Simulation summary

formula & system & functional & remark & distance from Nb to Ge (the nearest Ge among the neighbors of Nb and of its starting site) [Å] & stretching force constant between Nb and Ge (the nearest Ge among the neighbors of Nb and of its starting site) [eV/Å²] & distance from Nb to Ge (the 2nd to 3rd nearest Ge among the neighbors of Nb and of its starting site) [Å] & stretching force constant between Nb and Ge (the 2nd to 3rd nearest Ge among the neighbors of Nb and of its starting site) [eV/Å²] & distance from Nb to Ge (the 4th to 5th nearest Ge among the neighbors of Nb and of its starting site) [Å] & stretching force constant between Nb and Ge (the 4th to 5th nearest Ge among the neighbors of Nb and of its starting site) [eV/Å²] \\
\hline
Ge & substitutional Nb, charge +1, Nb relaxed off the site, like an interstitial beside a vacancy & r2SCAN meta-GGA & rough, as its electronic state depends on the k-points & 2.53 & 8.1 & 2.62 & 5.4 & 2.65 & 5.2 \\